CsK2OCl in P4/mbm
functional: DFT-r2SCAN
Hill shear modulus: 11.02 GPa
E_Hill: 27.91 GPa
c11: 36.50 GPa
c12: 12.04 GPa
c13: 9.11 GPa
c33: 46.07 GPa

BaSr2Hf3O9 in P4/mmm
functional: DFT-HSE06
calculated largest energy gap near the Fermi level: 5.256 eV
calculated ε(lowest unoccupied) − ε(highest occupied): 5.256 eV

AgAl (100) in C2/m, 12.2 Å thin film
functional: HSEsol
remark: doubtful: it includes the strain energy of another functional's geometry
specific surface energy: 1.28 J/m2

MnGa2O4 (010) in C2/m, 4.5 Å thin film
functional: DFT-HSE06
remark: not the ground state
valence band maximum below the vacuum level: 5.39 eV